[PET-OMAD-S (machine-learned potential)] CdZn4S5 (R3m): C44 = 24.36 GPa, Poisson's ratio from the Hill-averaged bulk and shear moduli = 0.322, polycrystalline P-wave velocity = 5.005 km/s, polycrystalline shear wave velocity = 2.563 km/s, ΘD (elastic) = 313.6 K